Calculated properties

Within HSE06 on r2SCAN geometries, a Ga atom (bonded to 4 O; 3.29 Å from the defect) at an O vacancy holding one H (charge -1; as H on metal; the missing O was bonded to 1 In, 1 Ga and 1 Zn; nearest metals In at 1.6 Å, Ga at 1.7 Å, Zn at 2.5 Å, Zn at 2.7 Å and Ga at 3.7 Å) in amorphous-phase InGaZnO$_{4}$ (remark: such values missed their lab check; a learned potential made the glass; metals trap two of the electrons, and in HSE06 such forms are almost never as stable as charge +1) is found to have a ⁷¹Ga quadrupole coupling constant (C_Q) of 9.4 MHz.
A Ga atom (bonded to 4 O at 1.82 to 1.91 Å) (the higher in coupling of 2 such) in amorphous-phase Ga$_{2}$O$_{3}$ (melt-quench model no. 2, without defects) was studied in r2SCAN with semicore states (remark: such values missed their lab check; a learned potential made the glass), where its ⁷¹Ga quadrupole coupling constant (C_Q) equals 24.2 MHz.